DFT results

## WTi3Mo2C6 (C2/m)
hybrid DFT (HSE06) results
density of states within about 0.4 eV of the Fermi level: 0.247 states/eV per atom